Computed values

Calculations on the etch step *RuCl3 + *Cl → RuCl4(g) (the Ru is an adatom, and takes Cl from the terrace) on Ru(0001) with 1.0×10¹⁴ Cl/cm² on its terrace (surface unit cell of 1.01 nm²) with r²SCAN+rVV10 (remark: not checked against measurements; the initial surface has a lower form) yield a ΔE_r to the lowest-energy adsorbed product found of -0.23 eV.
With r²SCAN+rVV10//rev-vdW-DF2, we obtain for SiF2I* dissociation to SiFI* + F* on Si-terminated PtSi(011) (cell axes ordered b < a < c) (remark: not checked against measurements) a surface reaction energy ΔE, each adsorbate in its own cell of -0.25 eV.